Simulation summary

- am-Al₂O₃ with a surface F concentration of 7.2 at./nm², surface Al atom (bonded to 6 O; 5.5 Å below the adsorbate-free surface's top heavy atom) beside reacted XeF2 (split into Xe (with no bond to the surface) and 2 × F (on Al)), θ = 0.90 nm⁻²: HSE06 ΔSCF on r2SCAN+rVV10 geometries (remark: its lab check passed, but had no case like this; one small patch, and a learned potential made the glass; the surface is metastable, as it has a lower form; other products may be lower) Al 2p3/2 binding energy shift relative to the substrate peak -0.30 eV
- bare RuAl(110), surface Al atom (bonded to 6 Ru and 4 Al, and to Ga of the adsorbate; 0.1 Å below the adsorbate-free surface's top heavy atom; one of 2 alike) beside reacted GaEt3 (split into C2H5Ga (on Al and Ru) and 2 × C2H5 (on Ru)), coverage 1.00 per nm²: RPBE ΔSCF on r2SCAN+rVV10 geometries (remark: its lab check passed, but had no case like this; other products may be lower) Al 2p3/2 binding energy shift relative to the substrate peak 0.70 eV
- clean AlN(10-10) surface, surface Al atom (bonded to 3 N, and to F of the adsorbate; 0.1 Å above the adsorbate-free surface's top heavy atom; Al-N 1.84 to 1.91 Å, Al-adsorbate F 1.71 Å; one of 2 alike) beside reacted WF6 (split into F4W (on Al and N) and 2 × F (on Al)), θ = 1.08 nm⁻²: PBEsol ΔSCF on r2SCAN+rVV10 geometries (remark: its lab check passed, but had no case like this; other products may be lower) Al 2p3/2 binding energy shift relative to the substrate peak 0.93 eV
- clean NiAl(110) surface, Al atom (bonded to 2 C, and to 2 Ni of the surface) of intact adsorbed AlHMe2, θ = 1.08 nm⁻²: RPBE ΔSCF on r2SCAN+rVV10 geometries (remark: its lab check passed, but had no case like this; partly dissociated, with a bond stretched by over 18%) Al 2p3/2 binding energy shift relative to the substrate peak -0.17 eV
- α-cristobalite SiO2(101) with 4.9 single silanols per nm², Al atom (in AlCl2; bonded to 2 Cl, and to 2 O of the surface) of the adsorbed product of the step O-H* + AlCl3 → O-AlCl2* + HCl, coverage 0.61 per nm²: PBEsol ΔSCF on r2SCAN+rVV10 geometries (remark: not checked against measurements; the product may have lower forms) ΔBE(Al 2p3/2) vs. gas-phase AlCl₃ (reference Al bonded to 3 Cl) -1.64 eV
- Si(100)-(2×1) with the dangling bond of every dimer atom saturated by one F, Al atom (in AlCl2; bonded to 2 Cl, and to 2 F of the surface) of reacted AlCl3 (split into AlCl2F (with F from the slab, on F) and Cl (on Si)), θ = 0.85 nm⁻²: HSE06 ΔSCF on r2SCAN+rVV10 geometries (remark: not checked against measurements; other products may be lower) ΔBE(Al 2p3/2) vs. gas-phase AlCl₃ (reference Al bonded to 3 Cl) -1.19 eV
- bare C54-phase TiSi₂(001), Al atom (bonded to 3 C, and to Si and Ti of the surface) of intact adsorbed AlEt3, θ = 0.64 nm⁻²: PBEsol ΔSCF on r2SCAN+rVV10 geometries (remark: not checked against measurements; the thin slab distorts; the surface is metastable, as it has a lower form) core-level Al 2p3/2 binding-energy shift (relative to Al bonded to 3 C in gaseous AlEt3, after adding the adsorbate-free surface's work function) -2.68 eV